Simulation summary

Within optB88-vdW//rev-vdW-DF2, the reaction H2* → 2 H* on Mo(110) precovered with 8.0 H per nm² (1.12 nm² cell) (remark: the same calculation in rev-vdW-DF2 missed its lab check on clean surfaces' barriers; it may split as it lands) is found to have a forward barrier E_a,fwd, referenced to the adsorbed reactant of 0.08 eV.
Within rev-vdW-DF2, the reaction Ru(CH2CHCHCH2)(PhEt)* → Ru(PhEt)* + CH2CHCHCH2* on Ru(0001) precovered with 7.5 NH per nm² (1.59 nm² cell, PhEt: ethylbenzene) (remark: this method missed its lab check on clean surfaces' barriers; a lower path may have been missed; only an estimate, as no saddle converged) is found to have a forward barrier E_a,fwd, referenced to the adsorbed reactant of 1.52 eV and a transition-state energy referenced to the vapor-phase reactant of 0.43 eV.